DFT results

## Y2TiInN (P4/mmm)
r2SCAN results
minimum titanium–nitrogen bond distance d_min: 2.07 Å
minimum yttrium–nitrogen bond distance d_min: 2.46 Å
minimum yttrium–indium bond distance d_min: 3.22 Å

## C14H22Cu3O16S2 (P-1)
r²SCAN+rVV10 results
minimum hydrogen–oxygen bond distance d_min: 0.97 Å
minimum hydrogen–carbon bond distance d_min: 1.08 Å
minimum carbon–oxygen bond distance d_min: 1.26 Å
shortest C–C bond length: 1.37 Å
minimum oxygen–sulfur bond distance d_min: 1.45 Å
minimum copper–oxygen bond distance d_min: 1.93 Å

## CaZnIn (P63/mmc)
r2SCAN results
minimum zinc–indium bond distance d_min: 2.72 Å
minimum calcium–zinc bond distance d_min: 3.29 Å

## SrCu2Ga (R-3m)
r2SCAN results
minimum copper–gallium bond distance d_min: 2.47 Å
minimum strontium–copper bond distance d_min: 3.01 Å

## PtIn3 (Cmcm)
r2SCAN results
minimum platinum–indium bond distance d_min: 2.80 Å

## SrPdZn2Ga (Imm2)
r2SCAN results
minimum palladium–gallium bond distance d_min: 2.52 Å
minimum zinc–gallium bond distance d_min: 2.54 Å
shortest Zn–Zn bond length: 2.54 Å
minimum strontium–palladium bond distance d_min: 3.35 Å

## antimony(V) chloride (P21/c)
r²SCAN+rVV10 results
minimum antimony–chlorine bond distance d_min: 2.32 Å

## Na5CoF8 (Cmmm)
r²SCAN+U results
minimum cobalt–fluorine bond distance d_min: 1.90 Å
minimum sodium–fluorine bond distance d_min: 2.19 Å